crystal; space group; case; method; result
MoW3O8; -; 2D form; GGA-PBEsol; electron affinity χ 5.18 eV
PbAsSe; -; sheet; HSE06@PBE; electron affinity χ 4.79 eV
YSc2Ga2N5; R-3m; -; MACE-MPA-0 (machine-learned potential); heat of formation -1.09 eV/atom
TaNbSi2; Cmmm; -; PET-MAD-S 1.6 (machine-learned potential); heat of formation -0.26 eV/atom